First-principles data

CaPb2BiAuS5 (Cm, No. 8) was studied in HSE06 with spin-orbit coupling, where its overall weight of one spin axis in the CB-edge spin texture with the HSE06 hybrid functional equals 77 %, its HSE06 VBM valley splitting equals 75 meV and its HSE06 lowest direct band gap minus fundamental band gap, both including spin–orbit coupling equals 0.05 eV.